Simulation summary

Task: estimate the DFT-LDA result for cubic BiTi (P213, #198).
Answer: density of states within about 0.4 eV of the Fermi energy 0.762 states/eV per atom

Q: What does HSE06 hybrid DFT give for the (11-20) surface of hexagonal CuYSi (P63/mmc, #194) (6.1 Å slab)?
A: The density of states within about 0.2 eV of the Fermi energy is 0.526 states/eV per atom.

Task: estimate the HSE06 hybrid DFT result for a Ga substitutional on Sn in cubic SnNi2Nb (Fm-3m, #225) (1 of 8 replaced) (remark: doubtful: it includes the strain energy of another functional's geometry).
Answer: energy of substitution -0.54 eV

Q: What does HSE06 hybrid DFT give for the (1 1 0) surface of cubic CaBa2SeO6 (Fm-3m, #225) (8.7 Å slab)?
A: The CBM depth below vacuum is 2.75 eV.

Task: estimate the PBEsol+D3 result for a neutral Al-on-As antisite (next to 1 Al and 3 B) in rhombohedral Al2GaBAs4 (R3m, #160) (simulation box of 32 atoms) (remark: doubtful: the moment doesn't fit the electron count, so bands are partly filled on this k-mesh).
Answer: net spin magnetisation per cell 1.479 Bohr magnetons and maximum spin magnetic moment on a single atom 0.102 Bohr magnetons

Q: What does r2SCAN meta-GGA give for an Ir substitutional on vanadium in cubic zirconium vanadate (Pa-3, #205) (1 of 8 replaced)?
A: The a is 8.920 angstrom, the average distance from the dopant site to its 4 nearest neighbors is 1.823 angstrom and the relative change in volume per atom is 0.126 %.

Task: estimate the vdW-DF-cx result for a F substitutional on N in B1 indium nitride (dopant: F, 25%).
Answer: calculated HOMO-LUMO energy gap ΔEHL 0.000 eV

Task: estimate the r2SCAN meta-GGA result for the (1 0 0) surface of tetragonal CoRuLaB2 (I-4m2, #119) (9.4 Å slab).
Answer: average distance from each atom to its closest neighbor 2.183 angstrom, film thickness t from the outermost nuclear positions 7.808 angstrom and minimum nearest-neighbour distance 1.935 angstrom

Task: estimate the PET-OMat-S (machine-learned potential) result for monoclinic Ga2AlMn3Sc6C3 (C2/m, #12).
Answer: cell volume per atom 15.3 A^3/atom

Q: What does PET-OMat-S+D3(BJ) (machine-learned potential) give for a Ge substitutional on As (site 2 of 3) in monoclinic In5PAs3Sb (C2, #5) (1 of 9 replaced)?
A: The energy of substitution is 1.01 eV.

Task: estimate the PBEsol+D3(BJ) result for a Hg substitutional on Cu (site 2 of 2) in monoclinic Cu2I3 (Cc, #9) (1 of 12 replaced).
Answer: density of states within about 0.4 eV of the Fermi energy 0.863 states/eV per atom

Task: estimate the r2SCAN meta-GGA result for monoclinic Sc6GeTe5 (C2/m, #12).
Answer: cell volume per atom 24.9 A^3/atom

Q: What does AM05 give for rhombohedral CaLiCl3 (R3c, #161)?
A: The calculated widest gap in the density of states around EF is 5.822 eV and the calculated HOMO-LUMO energy gap ΔEHL is 5.822 eV.

Task: estimate the DFT-LDA result for a Sb substitutional on Sn (next to 3 Br and 3 I) in trigonal Sn3Br2I4 (P-3m1, #164) (1 of 12 replaced) (remark: doubtful: the moment doesn't fit the electron count, so bands are partly filled on this k-mesh).
Answer: net spin magnetisation per cell 0.555 Bohr magnetons and maximum spin magnetic moment on a single atom 0.128 Bohr magnetons

Q: What does DFT (PBEsol) give for the (010) surface of RbC (Pnma) (9.4 Å film)?
A: The surface energy σ is 0.25 J/m^2.

Q: What does DFT (PBEsol) give for hexagonal Ga2RuSc6 (P-62m, #189)?
A: The formation energy is -0.47 eV per atom.